DFT results

r2SCAN-D4/SMD//B3LYP-D4 gives hydrolysis of the Sc–O bond in the Sc2O3 cluster model Sc(OH)2(H2O)-OSc(OH)2(H2O) by H2O in aqueous solution (model with 3 extra explicit waters, bond hydrolysis in pure water) (remark: this method missed its lab check; includes the metal's uptake of water; the metal may hold too few waters; forms with a further bridge, which can be much lower, were left out) a ΔG(separated reactants → reactant complex) at 25 °C of -52.7 kJ mol⁻¹, a G(TS) − ΣG(isolated reactants) for Sc–O bond cleavage at 25 °C of -14.6 kJ mol⁻¹ and a ΔG of the product complex vs. separated reactants (25 °C) of -36.5 kJ mol⁻¹.
ωB97M-V/SMD//B3LYP-D4 gives the aqueous etch step in which acid hydrolysis with H3O⁺ breaks the Si-N bond of Si(NH2)2-NH in silicon nitride modeled as the ring cluster Si(NH2)2NH(SiH2NH) (with 3 extra explicit water molecules and 1 M etchant, via an associative route) (remark: this method missed its lab check) a ΔG(separated reactants → reactant complex) at 25 °C of -11.0 kJ mol⁻¹, a first transition-state free energy referenced to the reactants at infinite separation (silicon–oxygen bond formation, 25 °C) of 3.0 kJ mol⁻¹, a ΔG for forming the first intermediate, an adduct, from the separate reactants at 25 °C of -6.5 kJ mol⁻¹, a relative Gibbs energy of the adduct INT2 (25 °C, separated reactants as zero) of -3.9 kJ mol⁻¹, a Gibbs free energy of the third intermediate (adduct) relative to the separated reactants at 25 °C of -62.4 kJ mol⁻¹ and a ΔG(TS4) vs. separated reactants (2 H transfers, 25 °C) of -39.3 kJ mol⁻¹.
PBE0-D3(BJ)/SMD//B3LYP-D4 predicts that hydrolysis of the Ga–O bond in the Ga2O3 cluster model GaF2(H2O)-OGa(OH)2(H2O) by H2O in aqueous solution (model with 3 extra explicit waters, bond hydrolysis in pure water) (remark: this method missed its lab check; includes the metal's uptake of water; the metal may hold too few waters; forms with a further bridge, which can be much lower, were left out) has a ΔG(separated reactants → reactant complex) at 25 °C of -17.9 kJ mol⁻¹, a G(TS) − ΣG(isolated reactants) for Ga–O bond cleavage at 25 °C of 14.3 kJ mol⁻¹ and a ΔG of the product complex vs. separated reactants (25 °C) of -10.2 kJ mol⁻¹.
LC-ωPBE-D3(BJ)/SMD//B3LYP-D4 predicts that the aqueous cleavage of the Si-Si bond of SiH2(OH)-Si(GeH3)3 (a cluster model of SiGe) by HF (3 further explicit waters, etchant at 1 mol/L, associative path) (remark: this method missed its lab check) has a ΔG(separated reactants → reactant complex) at 25 °C of 20.3 kJ mol⁻¹, a free energy of TS1 with respect to the isolated reactants at 25 °C (Si–F formation with 2 H transfers) of 55.9 kJ mol⁻¹, a ΔG for forming the first intermediate, an adduct, from the separate reactants at 25 °C of 53.3 kJ mol⁻¹, a ΔG(TS2, Si–Si cleavage) vs. separated reactants at 25 °C of 85.9 kJ mol⁻¹, a Gibbs energy of the 2nd intermediate with respect to the infinitely separated reactants at 25 °C (bond ruptured, new group attached to the centre) of 78.4 kJ mol⁻¹ and a relative free energy of TS3 (2 H transfers, 25 °C, isolated reactants = 0) of 73.2 kJ mol⁻¹.
ωB97M-V/SMD//B3LYP-D4 predicts that the aqueous cleavage of the Zn-O bond of Zn(OH)(H2O)2-OGa(OH)2(H2O) (a cluster model of an oxide of In, Ga, Zn or Sn, such as IGZO or ITO) by F⁻ (3 further explicit waters, etchant at 1 mol/L, a path on which the metal first binds the new group) (remark: this method missed its lab check; includes the metal's uptake of water; the metal may hold too few waters; forms with a further bridge, which can be much lower, were left out) has a ΔG(separated reactants → reactant complex) at 25 °C of 8.0 kJ mol⁻¹, a first transition-state free energy referenced to the reactants at infinite separation (zinc–fluorine bond formation, 25 °C) of 23.6 kJ mol⁻¹, a G(intermediate) − G(separated reactants) at 25 °C (bond intact, new non-aqua ligand on the metal) of -3.8 kJ mol⁻¹, a Gibbs free energy of TS2 (Zn–O bond cleavage) relative to the separated reactants at 25 °C of 25.7 kJ mol⁻¹ and a ΔG of the product complex vs. separated reactants (25 °C) of 14.0 kJ mol⁻¹.
ωB97M-V/C-PCM//B3LYP-D4 predicts that HBr-mediated Ge–Te bond scission in the GeTe model cluster GeH2(OH)-TeGeH3 in water (direct reaction with 1 M pre-associated etchant without forming an adduct, 3 extra explicit solvent waters) (remark: this method missed its lab check) has a ΔG(separated reactants → reactant complex) at 25 °C of 21.4 kJ mol⁻¹ and a ΔG of the product complex vs. separated reactants (25 °C) of 54.5 kJ mol⁻¹.
ωB97M-V/SMD//B3LYP-D4 predicts that F⁻-assisted hydrolysis of the Si–O bond in Si(OH)3-OSi(OH)3 (SiO2 cluster model) in aqueous solution (with 3 extra explicit water molecules and 1 M etchant, via an associative route) (remark: this method missed its lab check) has a ΔG(separated reactants → reactant complex) at 25 °C of -6.4 kJ mol⁻¹, a ΔG of the adduct intermediate with respect to the separate reactants at 25 °C of 57.9 kJ mol⁻¹, a ΔG_TS2 (Si-O breaking + H transfer, T = 25 °C, relative to the free reactants) of 58.3 kJ mol⁻¹ and a ΔG of the product complex vs. separated reactants (25 °C) of -2.9 kJ mol⁻¹.
ωB97M-V/SMD//B3LYP-D4 predicts that the aqueous cleavage of the Si-Ge bond of Si(OSiH3)(GeH3)2-GeH3 (a cluster model of SiGe under its native oxide) by OH⁻ (3 further explicit waters, etchant at 1 mol/L, associative path) (remark: this method missed its lab check) has a ΔG(separated reactants → reactant complex) at 25 °C of 34.5 kJ mol⁻¹, a ΔG for forming the first intermediate, an adduct, from the separate reactants at 25 °C of 2.1 kJ mol⁻¹, a Gibbs free energy of TS2 (Si–Ge bond cleavage) relative to the separated reactants at 25 °C of 3.8 kJ mol⁻¹, a Gibbs energy of the 2nd intermediate with respect to the infinitely separated reactants at 25 °C (bond ruptured, new group attached to the centre) of -16.6 kJ mol⁻¹, a TS3 free energy referenced to the free reactants (H transfer, 25 °C) of -5.4 kJ mol⁻¹ and a ΔG of the product complex vs. separated reactants (25 °C) of -95.5 kJ mol⁻¹.